Computed values

Within HSE06 hybrid DFT, Hg1201 (P4/mmm) is found to have a magnetic moment of 0.00 μ_B/atom. Within DFT (PBE), SrPS$_3$ (P2$_1$/c) is found to have a magnetic moment of 0.00 μ_B/atom. Within r2SCAN meta-GGA, Ti3Tc (Fm-3m) is found to have a magnetic moment of 0.72 μ_B/atom. CuNiGd$_2$Ge$_2$ (Pmc2$_1$) was studied in r2SCAN meta-GGA, where its magnetic moment equals 0.00 μ_B/atom.